Simulation summary

aqueous-phase Zr–O bond scission by HF + H3O⁺ in the ZrO2 model cluster Zr(OH)F2-OZr(OH)3 (pathway with the new ligand coordinating to the metal first, 3 additional explicit waters, preformed etchant complex at 1 mol/L) was studied in ωB97M-V/SMD//B3LYP-D4 (remark: this method missed its lab check; includes the metal's uptake of water; the metal may hold too few waters; forms with a further bridge, which can be much lower, were left out), where its electronic energy of the reactant complex relative to the separated reactants equals -220.6 kJ/mol, its electronic energy of the first transition state relative to the separated reactants (Zr-F forms) equals -196.9 kJ/mol, its electronic energy of the first intermediate relative to the separated reactants (with the bond whole and a new group other than water on the metal) equals -260.3 kJ/mol, its electronic energy of the second transition state relative to the separated reactants (2 H transfers) equals -207.3 kJ/mol, its electronic energy of the second intermediate relative to the separated reactants (with the bond whole and a new group other than water on the metal) equals -262.5 kJ/mol and its electronic energy of the third transition state relative to the separated reactants (Zr-O breaks) equals -211.1 kJ/mol.
Within rev-vdW-DF2//r2SCAN+rVV10, the etch step Cl(g) → Cl (on its neighbour Si), with the surface's Si-Si parted (the first reaction of Cl• near the C-Si back bond of (*Si)2CCl2; once the site has reacted with 1 Cl2; C in place of the reacting Si atom) on Si(100)(2×1)-Cl, one Cl atop each dimer atom (1.18 nm² surface cell) (remark: not checked against measurements; includes the strain of a crowded layer; without the halogen atom's spin-orbit coupling) is found to have an adsorption energy before reaction (negative if bound) of -0.47 eV.